Computed values

We ran rev-vdW-DF2//r2SCAN+rVV10 on the reaction [C4H10O2Si]H* + RuO4 → [C4H10O2Si]ORuO2(OH)* at a full inhibitor layer of butyltrihydroxysilane (bound by Si(nBu)(OH)3 + H* → SiC4H11O2* + H2O; 2.8 per nm²), less one molecule per cell, on amorphous SiO<sub>2</sub> with 4.1×10¹⁴ OH/cm² (supercell area of 1.45 nm²) (remark: not checked against measurements; one patch of a glass that a learned potential made; the slab has a lower form) and found that its reaction energy (from the separated reactants to the adsorbed products) is -1.16 eV. We ran rev-vdW-DF2 on CH<sub>3</sub>CH(CH<sub>2</sub>)NC(CH<sub>3</sub>)NC(CH<sub>2</sub>)CH<sub>3</sub>(ads) → CH<sub>3</sub>C(CH<sub>2</sub>)NC(CH<sub>3</sub>)N(ads) + CH<sub>3</sub>CHCH<sub>2</sub>(ads) on Cu(111) (remark: not checked against measurements) and found that its reaction energy (each species adsorbed separately) is 0.45 eV. We ran r2SCAN+rVV10//rev-vdW-DF2 on the dissociation of adsorbed SiH<sub>3</sub>N(CH<sub>3</sub>)<sub>2</sub> into adsorbed N(CH<sub>3</sub>)<sub>2</sub> and SiH<sub>3</sub> on the Si-terminated TaSi<sub>2</sub>(10-12) surface (remark: not checked against measurements) and found that its reaction energy (each species adsorbed separately) is -0.28 eV. When C<sub>2</sub>H<sub>5</sub>* → CH<sub>3</sub>CH* + H* on N/Ti-terminated TiN(100) is calculated with rev-vdW-DF2 (remark: not checked against measurements), the reaction energy (each species adsorbed separately) is 1.37 eV. When the conversion of surface-bound MoO<sub>2</sub>F<sub>2</sub> and BH<sub>2</sub> into surface-bound MoO<sub>2</sub>F and BH<sub>2</sub>F on Mo(110) is calculated with rev-vdW-DF2 (remark: this method puts whole depositions too far uphill), the reaction energy (each species adsorbed separately) is 0.01 eV. We ran r2SCAN+rVV10 on the reaction NH2* + H* → NH3(g) (recombinative desorption) at two neighbouring top atoms (Ga-NH2 and Ga-H) on otherwise H-covered GaN(0001), with one In atom in the nearest like top site that isn't bonded to the site (H on three top atoms in four, 1.05 nm² cell) (remark: not checked against measurements) and found that its reaction energy (to the separated products) is 2.56 eV, its reaction energy (to the adsorbed products, before desorption) is 0.92 eV and its desorption energy of the gaseous product is 1.64 eV. When the reaction C4H9S* → C4H9* + S* at a full inhibitor layer of butanethiol (bound by BuSH → C4H9S* + ½ H2; 6.1 per nm²) on clean (0001) surface of cobalt (supercell area of 1.47 nm²) is calculated with r2SCAN+rVV10 (remark: this method missed its lab check on layers' densities and losses; other bonds change too; the products may lie far above their lowest places), the reaction energy (to the adsorbed products) is 0.88 eV. We ran optB88-vdW//rev-vdW-DF2 on the surface reaction NH* + O* → OH* + N* on the Ni(111) surface (remark: not checked against measurements) and found that its reaction energy (each species adsorbed separately) is 0.51 eV. When the reaction SiMe3(NMe2) → SiMe3* + NMe2* (SiMe3(NMe2) = (dimethylamino)trimethylsilane) on amorphous Al<sub>2</sub>O<sub>3</sub> with 7.2 × 10¹⁴ F atoms/cm² (supercell area of 1.11 nm²) is calculated with optB88-vdW//r2SCAN+rVV10 (remark: not checked against measurements; a product has no bond to the surface, and might desorb; one patch of a glass that a learned potential made; the slab has a lower form), the reaction energy (from the separated reactants to the adsorbed products) is -1.01 eV. When the reaction SiHSiH3(g) + H* → SiH2(SiH3)* (insertion in a surface bond) at a surface Ge atom on (111) face of germanium capped with hydrogen atoms (surface supercell of 1.25 nm²) is calculated with rev-vdW-DF2//r2SCAN+rVV10 (remark: not checked against measurements; a structure isn't fully relaxed), the reaction energy (from the separated reactants to the product) is -2.92 eV. When the reaction Zr-O + H2 → Zr-H + H-O of one molecule with one Zr-O bond in vitreous ZrO<sub>2</sub> (one bond chosen as representative, 2.13 Å long, coordination 6 O at the attacked Zr and 3 Zr at the leaving O, angles to the bond at that O 110° and 143°) is calculated with PBE0-D3(BJ) on r2SCAN+rVV10 geometries (remark: the same calculation in r2SCAN+rVV10 missed its lab check on reaction energies; a learned potential made the glass; other bonds change too; the search is unsure in glasses with a metal; the attacked bond doesn't fully break), the reaction energy (from the free gas and the empty glass, negative if favourable) is 1.41 eV. We ran rev-vdW-DF2 on SiH<sub>3</sub>F(ads) → SiH<sub>3</sub>(ads) + F(ads) on Si-terminated NiSi<sub>2</sub>(111) (remark: not checked against measurements) and found that its reaction energy (each species adsorbed separately) is -0.82 eV. We ran rev-vdW-DF2 on SiHF<sub>3</sub>(ads) → SiHF<sub>2</sub>(ads) + F(ads) on the Rh(211) surface (remark: not checked against measurements) and found that its reaction energy (each species adsorbed separately) is 0.11 eV. When the reaction NH2* + H* → NH3(g) (recombinative desorption) at two neighbouring top atoms (Ga-NH2 and Ga-H) on otherwise H-terminated GaN(0001) under −3.0% in-plane strain (75% H coverage of the top-layer atoms, lateral cell area 0.99 nm²) is calculated with rev-vdW-DF2//r2SCAN+rVV10 (remark: not checked against measurements; the surface rearranged as it relaxed), the reaction energy (to the separated products) is 2.75 eV, the reaction energy (to the adsorbed products, before desorption) is 1.14 eV and the desorption energy of the gaseous product is 1.61 eV. When the reaction RuF5* + H* → RuF4* + HF* on Ru/Si-terminated CsCl-type RuSi(110) is calculated with r2SCAN+rVV10//rev-vdW-DF2 (remark: this method puts whole depositions too far uphill), the reaction energy (each species adsorbed separately) is 0.66 eV. We ran rev-vdW-DF2//r2SCAN+rVV10 on the reaction N-H* + MoO2Cl2 → N-MoO2Cl* + HCl at a full inhibitor layer of HCOOH (bound by HCOOH + NH2* → CHO2* + NH3; 4.3 per nm²) on amorphous Si<sub>3</sub>N<sub>4</sub> with surface densities of 4.3 NH<sub>2</sub> and 4.3 NH per nm² (supercell area of 1.16 nm²) (remark: not checked against measurements; its edge-sharing tetrahedra may be unusually reactive; one patch of a glass that a learned potential made; the slab has a lower form) and found that its reaction energy (from the separated reactants to the adsorbed products) is -0.43 eV. We ran rev-vdW-DF2 on the elementary step SiH<sub>2</sub>N(CH<sub>3</sub>)<sub>2</sub>* → N(CH<sub>3</sub>)<sub>2</sub>* + SiH<sub>2</sub>* on NiSi(111) with mixed Ni/Si termination (remark: not checked against measurements) and found that its reaction energy (each species adsorbed separately) is 0.06 eV. When the reaction C2H2* → 2 CH* on N-terminated ε-TaN(10-11) is calculated with r2SCAN+rVV10//rev-vdW-DF2 (remark: not checked against measurements), the reaction energy (each species adsorbed separately) is -0.49 eV. We ran r2SCAN+rVV10 on the reaction Ru(tmm)(CO)3 → Ru(tmm)(CO)2* + CO (Ru(tmm)(CO)3 = tricarbonyl(trimethylenemethane)ruthenium) on H-covered Si<sub>0.5</sub>Ge<sub>0.5</sub>(100)-(2×1) in which both atoms of every dimer carry one H each (supercell area of 1.22 nm²) (remark: not checked against measurements; one random arrangement of the alloy) and found that its reaction energy (from the separated reactants to the adsorbed products) is 0.42 eV, its reaction energy (from the separated reactants to the separated products) is 0.57 eV and its desorption energy of the gaseous product is 0.15 eV. We ran RPBE//r2SCAN+rVV10 on the reaction Cl* + H* → HCl(g) (recombinative desorption) at two neighbouring rebonded atoms at a step's foot (Si-Cl and Si-H) on otherwise clean Si(001)-(2×1) with rebonded SB step edges (surface supercell of 4.73 nm²) (remark: not checked against measurements; a structure isn't fully relaxed; other bonds change too; the steps were kept buckled, though a level form with spins is lower in some methods) and found that its reaction energy (to the separated products) is 2.52 eV. When the reaction SiH2(g) → SiH2* (addition to dangling bonds; the Si atom bridges the two sites) at two bonded surface atoms (bare Si and bare C) on 4H-SiC(11-20) that is otherwise covered with H (surface supercell of 1.07 nm²) is calculated with HSE06-D3(BJ)//r2SCAN+rVV10 (remark: not checked against measurements; a structure isn't fully relaxed), the reaction energy (from the separated reactants to the product) is -3.64 eV. When the reaction SiH3SiH2SiH2* → SiH2SiH2* + SiH3* on Si-terminated MnP-type RhSi(011) (axes b < a < c) is calculated with optB88-vdW//rev-vdW-DF2 (remark: not checked against measurements), the reaction energy (each species adsorbed separately) is -0.86 eV. When the reaction Cl* + H* → HCl(g) (recombinative desorption) at the two atoms of one dimer (Si-Cl and Si-H) on Si(001)-(2×1):H with one Sb atom immediately below the reaction site, which is itself not part of the H coverage (surface supercell of 2.36 nm²) is calculated with r2SCAN+rVV10 (remark: not checked against measurements), the reaction energy (to the separated products) is 2.07 eV, the reaction energy (to the adsorbed products, before desorption) is 1.93 eV and the desorption energy of the gaseous product is 0.13 eV. We ran optB88-vdW//rev-vdW-DF2 on the reaction Al(Me-amd)(C2H5)* → Al(Me-amd)* + C2H5* on Al/Rh-terminated RhAl(110) (Me-amd: N,N'-dimethylacetamidinate) (remark: this method puts whole depositions too far uphill) and found that its reaction energy (each species adsorbed separately) is 0.24 eV.